[ωB97M-V//ωB97X-D3(BJ)] gas-phase fragmentation of the AsF2Br⁻ anion to F⁻ and neutral AsFBr (remark: not checked against measurements): ΔE of dissociation at 0 K = 2.77 eV
[ωB97M-V//ωB97X-D3(BJ)] separation of the isolated, weakly bound cluster anion CH2FCl⁻ into CH2F and Cl⁻ (remark: not checked against measurements): ΔE of dissociation at 0 K = 0.34 eV